Crystal  Case  Theory  Remark  Result
vacuum-separated Hf0.5Zr0.5O2 (100) slab containing 6 cation layers and constructed from the monoclinic structure (space group P21/c)  alternating planes of hafnium and zirconium, subjected to a biaxial strain of -1.5%, pristine surfaces  r²SCAN+rVV10  the same calculation in HSE06 missed its lab check; the k-mesh can miss a band edge  average bulk-referenced IP of the two surfaces 7.78 eV
nonpolar o-phase (Pbcn) HfO2 (001) film with 8 layers of metal ions and vacuum on both sides  pristine surface, indexed using lattice parameters 4.9, 5.7 and 5.2 Å  one-shot HSE06 on r²SCAN+rVV10 orbitals and geometries  this method missed its lab check; the k-mesh can miss a band edge  average bulk-referenced IP of the two surfaces 8.42 eV
a free-standing (201) film of 3 cation layers cut from antipolar orthorhombic (Pbca) ZrO2  indexed on a 10.1 × 5.3 × 5.1 Å cell, bare  one-shot HSE06 on r²SCAN+rVV10 orbitals and geometries  not checked against measurements; the film left that phase as it relaxed, and what it became depends on the search; the k-mesh can miss a band edge  two-surface average ionization energy (IE) 7.57 eV; mean electron affinity of the two faces 2.13 eV; calculated energy band gap (counting any surface states) 5.4 eV